Simulation summary

gas-phase ligand exchange SnCl2 + Al(N(CH3)2)3 → Sn(N(CH3)2)Cl + Al(N(CH3)2)2Cl
functional: ωB97X-D3(BJ)
new Sn–N bond length in the first product: 2.01 angstrom
BO_Mayer(Sn–N) of the new bond in product 1: 1.04
Hirshfeld charge of Sn in the first product: 0.40 e
r(Al–Cl) for the bond formed in the second product: 2.10 angstrom
Mayer bond index for the Al-Cl bond formed in the second product: 1.13
q_Hirshfeld(Al) in product 2: 0.57 e